Computed values

When Ag<sub>2</sub>AsS<sub>3</sub> (Imm2) is calculated with PET-OMat-S (machine-learned potential), the bulk modulus B is 47 GPa. When Al4NAs3 (Amm2) (+1.5% biaxial strain in the (001) plane, other dimensions held) is calculated with mBEEF, the elastic strain energy is 4.953 meV per atom and the mean in-plane normal stress in the tension-positive convention is 2.765 GPa. We ran r²SCANh on SiAsH (R3m) (fixed SiPH cell) and found that its computed minimum direct band gap is 3.779 eV. We ran r2SCAN meta-GGA on HfZr<sub>2</sub>Pd (P4/mmm) and found that its phonon-limited basal-plane resistivity at 300 K is 42.55 μΩ cm, its phonon contribution to the c-axis resistivity at 300 K is 50.02 μΩ cm, its electron-phonon interaction constant lambda is 0.612 and its mean free path of electrons at 300 K is 3.255 nm.